First-principles data

## CaCuO2 (P4/mmm)
RPBE results
mean density of states in a window of roughly ±0.2 eV centred on E_F: 0.188 states/eV per atom
mean magnitude of the group velocity on the Fermi surface: 6.419 10⁵ m/s